B2 ZnAu in Pm-3m, no. 221, -1.2% equibiaxial strain in (001) | PBEsol (remark: without LO-TO splitting) | highest zone-center phonon 150 cm-1
2H-SnS2 in P-3m1, +1% biaxial strain in the (0001) plane | r2SCAN+rVV10 | energy relative to the unstrained cell 2.293 meV/atom | mean in-plane stress, positive in tension 1.580 GPa
rhombohedral scandium gallium oxide ScGaO3 in R3c, no. 161, keeping the InGaO3 lattice | LDA | electron effective mass 0.47 m_e
orthorhombic OsPAs in Pmn21, no. 31, at a pressure of 4 GPa | PBEsol | volume 15.4 Å³/atom